{"formula": "TaSeAt", "sg": "F-43m, No. 216", "xc": "r²SCAN+rVV10", "DOS at E_F with SOC [per eV per atom]": 0.49}